DFT results

Q: What does r2SCAN+rVV10 give for MoO2Cl2 on clean Ti(0001) (coverage 0.84 × 10¹⁴ cm⁻², molecular state) (remark: partly dissociated, with a bond stretched by over 18%; the slab's magnetism is unchecked; the slab's magnetism is probably much exaggerated)?
A: The change in work function on adsorption (ΔΦ) is -0.25 eV and the adsorbate magnetic moment, Hirshfeld spin analysis, magnitude is 0.22 Bohr magnetons.